Simulation summary

At the optB88-vdW on rev-vdW-DF2 geometries level, an ordered monolayer of the carboxylic acid C12H25NO2 (R-COOH → RCOO* + ½ H2, R = 11-aminoundecyl) on bare (111)-oriented gold surface (molecular coverage 4.58 nm⁻², 1 per periodic cell) (remark: not checked against measurements; without the herringbone reconstruction) shows an energy of reaction per attached molecule starting from the unfunctionalised substrate and the gas (negative if downhill) of -1.18 eV.